Simulation summary

Crystal  Symmetry  Method  Result  experiment
Pb$_2$SeTe$_3$Zn$_2$  P$\bar{4}$m2, no. 115  DFT-LDA  calculated electronic band gap 0.00 eV  -
CrSn$_2$  P6$_2$22, no. 180  DFT (PBEsol)  density of states within about 0.2 eV of the Fermi energy 0.745 states/eV per atom; spin polarization near the Fermi level 13.49 %; maximum spin magnetic moment on a single atom 2.494 Bohr magnetons  -
CrCu$_6$Pd$_2$  C2/m, no. 12  PBEsol+DMFT  calculated electronic band gap 0.00 eV  -
ilmenite-type O$_3$TiZn  R$\bar{3}$, no. 148  MACE-MPA-0 (machine-learned potential)  atomic volume 10.7 Å3/atom  -
BaCuSb  P6$_3$/mmc, no. 194  DFT (r2SCAN)  ρ$_{calc}$ 6.103 g cm⁻³; mean nearest-neighbour distance 2.962 Å; length of lattice vector a 4.598 Å; unit-cell parameter c 9.588 Å; average distance from the Ba site to its 12 nearest neighbors 3.577 Å  a = 4.614, c = 9.412 Å (BeZrSi type)
C2H4N2S2  P21/c  evGW0@r2SCAN  calculated direct band gap 4.547 eV  -
FLi$_3$O$_4$S  P$\bar{4}$3m, no. 215  SevenNet-l3i5 (machine-learned potential)  atomic volume 10.3 Å3/atom  -
AgKO$_2$  Pmmm, no. 47  SCAN  atomic volume 15.5 Å3/atom  -